[r2SCAN+rVV10] LaY2Se3 [No. 164]: N(EF) = 0.53 per eV per atom
[r2SCAN+rVV10] AuIBr3 [No. 1]: N(EF) = 0.086 per eV per atom
[r2SCAN] Sr2Pd4AlSn3 [No. 115]: N(EF) = 0.53 per eV per atom
[r2SCAN] Pd2PtSn [No. 216]: N(EF) = 0.41 per eV per atom
[r2SCAN] Ni7AlP2 [I4/mmm]: N(EF) = 0.47 per eV per atom
[r2SCAN] SrCa6Rh [C2/c]: N(EF) = 0.69 per eV per atom
[r2SCAN] Ni3Ti-type ZrPd3: N(EF) = 0.19 per eV per atom
[r2SCAN] MoMn3N [No. 221]: N(EF) = 0.49 per eV per atom
[r2SCAN] Ca4ScIn5 [No. 123]: N(EF) = 0.44 per eV per atom
[r2SCAN] Ce2RuAl [No. 185]: N(EF) = 1.06 per eV per atom
[r2SCAN] Ti2PtAl [No. 216]: N(EF) = 0.13 per eV per atom
[r2SCAN] CeCoIn5 [No. 123]: N(EF) = 0.47 per eV per atom